Calculated properties

| Crystal | Space group | System | Theory | Remark | Result |
|---|---|---|---|---|---|
| L12-ordered Pt3Cr | - | Ta at the Cr position (Ta_Cr), 1 out of 8 | LDA | doubtful | net spin magnetisation per cell 18.95 μ_B |
| MoWBa2O8 | I-4, No. 82 | Cl at the O position (Cl_O) (next to 1 W), 1 out of 16 | TASK | - | net spin magnetisation per cell 1 μ_B; maximum site-projected spin moment 0.738 μ_B |